r²SCAN+rVV10 run on KInTe2 (I4/mcm) finished: K0 = 22 GPa
DFT-r2SCAN run on Sc3Tl (P63/mmc) finished: K0 = 68 GPa